Simulation summary

When a pair made of vanadium incorporated on the silicon sublattice and phosphorus incorporated on the carbon sublattice in 4H-silicon carbide in P63mc, hexagonal (4H polytype, +2 charge state, at the C site with 4 Si neighbors at 1.89 Å and the Si site with 4 C neighbors at 1.88–1.89 Å) is calculated with DFT-r2SCAN (remark: such values missed their lab check), the initial-state C 1s core-level binding-energy shift relative to the perfect crystal, averaged over 3 atoms 2.2 Å from the defect center is 1.15 eV, the initial-state Si 2p core-level binding-energy shift relative to the perfect crystal, averaged over 3 atoms 2.9 Å from the defect center is 0.68 eV, the initial-state C 1s core-level binding-energy shift relative to the perfect crystal, averaged over 3 atoms 3.4 Å from the defect center is 0.70 eV, the carbon 1s initial-state core-level shift (CLS) in binding energy with respect to the pristine crystal, for the one atom with the lower value among 2 inequivalent types 3.5 Å from the center of the defect is 0.71 eV, the initial-state ΔEB(C 1s) w.r.t. perfect crystal (one atom at r = 3.5 Å from defect center, higher-valued of 2 site types at this r) is 1.82 eV and the initial-state Si 2p core-level binding-energy shift relative to the perfect crystal, averaged over 3 atoms 3.5 Å from the defect center is 1.02 eV.

We ran DFT-r2SCAN on the beryllium-boron pair (Be_{C}–B_{C}) in carbon in Fd-3m, cubic (net charge -1 e) (remark: such values missed their lab check; one k-point can split like atoms by about 0.3 eV) and found that its mean C 1s BE shift vs. defect-free bulk in the initial-state approximation (3 atoms 2.0 Å from the defect centre, lower-valued of 2 groups at this distance) is -2.90 eV, its initial-state ΔEB(C 1s) w.r.t. perfect crystal (avg. of 3 atoms at r = 2.0 Å from defect center, higher-valued of 2 site types at this r) is -1.64 eV, its mean C 1s BE shift vs. defect-free bulk in the initial-state approximation (2 atoms 2.7 Å from the defect centre, lower-valued of 2 groups at this distance) is -1.05 eV, its initial-state ΔEB(C 1s) w.r.t. perfect crystal (avg. of 2 atoms at r = 2.7 Å from defect center, higher-valued of 2 site types at this r) is -0.85 eV, its initial-state C 1s core-level binding-energy shift relative to the perfect crystal, averaged over 3 atoms 3.1 Å from the defect center is -0.70 eV and its initial-state C 1s core-level binding-energy shift relative to the perfect crystal, averaged over 3 atoms 3.2 Å from the defect center is -0.42 eV.